Calculated properties

Calculations on a Hf3NbCN2(010) slab (space group Imm2, #44) (t_film = 9.0 Å) with PBEsol yield a γ_surf of 1.70 J/m².
With SevenNet-l3i5 (machine-learned potential), we obtain for a dicopper trioxide(010) slab (space group Fdd2, #43) (t_film = 8.9 Å) a γ_surf of 1.00 J/m².
With WC, we obtain for an AuInBi(11-20) slab (space group P3m1, #156) (t_film = 9.4 Å) (remark: doubtful: it includes the strain energy of another functional's geometry) a γ_surf of 0.65 J/m².
With PBEsol, we obtain for a SrPtZn(010) slab (space group Pnma, #62) (t_film = 8.9 Å) a γ_surf of 0.97 J/m².
Calculations on an ordered TaW0.2Mo0.8(110) slab (space group P4/mmm, #123) (t_film = 9.0 Å) with SevenNet-l3i5 (machine-learned potential) yield a γ_surf of 2.41 J/m².
With LDA, we obtain for a Sc8C2O(110) slab (space group C2/m, #12) (t_film = 16.8 Å) (remark: doubtful: it includes the strain energy of another functional's geometry) a γ_surf of 1.56 J/m².
Calculations on the (110) surface of FePt2Au (space group P4/mmm) (7.8 Å film) with r2SCAN yield a γ_surf of 1.80 J/m².
With r2SCAN, we obtain for a cadmium diarsenide(100) slab (space group P41212, #92) (t_film = 8.4 Å) a γ_surf of 0.64 J/m².
With r2SCAN+SOC, we obtain for a SrAu2Sn2(010) slab (space group P21/m, #11) (t_film = 4.6 Å) (remark: doubtful: it includes the strain energy of another functional's geometry) a γ_surf of 0.62 J/m².
Calculations on a La5P4S(100) slab (space group I4/mmm, #139) (t_film = 8.4 Å) with r2SCAN-L (remark: doubtful: it includes the strain energy of another functional's geometry) yield a γ_surf of 1.24 J/m².
With WC, we obtain for a HgGeSe(11-20) slab (space group P3m1, #156) (t_film = 5.9 Å) (remark: doubtful: it includes the strain energy of another functional's geometry) a γ_surf of 0.25 J/m².
Calculations on a LaYCu2O4(11-20) slab (space group P-3m1, #164) (t_film = 3.7 Å) with MACE-MPA-0 (machine-learned potential) yield a γ_surf of 0.67 J/m².
With HSE06, we obtain for a BaNi2Si(100) slab (space group Pmmn, #59) (t_film = 8.0 Å) (remark: doubtful: it includes the strain energy of another functional's geometry) a γ_surf of 1.08 J/m².
With r2SCAN, we obtain for an InAl2NP2(100) slab (space group Imm2, #44) (t_film = 5.6 Å) a γ_surf of 1.09 J/m².
With r2SCAN, we obtain for a RbTlS(110) slab (space group C2/m, #12) (t_film = 8.4 Å) (remark: doubtful: it includes the strain energy of another functional's geometry) a γ_surf of 0.20 J/m².
Calculations on a BaNiAuP(100) slab (space group P4/nmm, #129) (t_film = 7.7 Å) with PBEsol yield a γ_surf of 0.91 J/m².